Simulation summary

r2SCAN+rVV10 run on ordered Ga0.5Al0.5F3 in C2/m, monoclinic finished: magnetic moment per atom = 0.0 Bohr magnetons per atom
r²SCAN run on ScHfP2 in R-3m finished: magnetic moment per atom = 0.0 Bohr magnetons per atom
r²SCAN run on TiOF in Pmn2_1, orthorhombic finished: magnetic moment per atom = 0.3 Bohr magnetons per atom
rev-vdW-DF2 run on BaPd3Te2 in P321, trigonal finished: magnetic moment per atom = 0.0 Bohr magnetons per atom